DFT results

Q: What does DFT (r2SCAN) give for an O atom (bonded to 2 In and 1 Ga at 1.85 to 2.13 Å) (the higher in coupling of 2 such) in amorphous InGaZnO4 with a low mass density of 5.24 g cm⁻³ (quenched sample no. 8, free of defects) (remark: such values missed their lab check; a learned potential made the glass)?
A: The ¹⁷O NMR quadrupolar coupling parameter C_Q is 4.91 MHz and the quadrupolar asymmetry parameter ηQ is 0.42.